Simulation summary

| Formula | Symmetry | Case | Theory | (+2/+1) charge transition level above the VBM [eV] | (+2/+1) charge transition level below the CBM [eV] |
|---|---|---|---|---|---|
| zinc-blende GaP | F-43m | Ta on Ga's site, net spin 0 μB at charge +2 and 1 μB at charge +1 | DD-r²SCAN | 0.32 | 2.03 |